First-principles data

Q: What does r²SCAN+rVV10 give for an O atom (in CH2O; bonded to C, and to Si of the surface) of reacted HCHO (turned into CH3O2 (with OH from the slab, on Si)) on α-cristobalite SiO2 (101) with silanol number αOH = 4.9 nm⁻² (single silanols) (coverage 0.61 per nm²) (remark: other products may be lower)?
A: The r(O-C) is 1.41 Å, the adsorbate–substrate bond distance d(O–Si) is 1.61 Å and the vertical distance above the highest heavy atom of the adsorbate-free surface is -0.3 Å.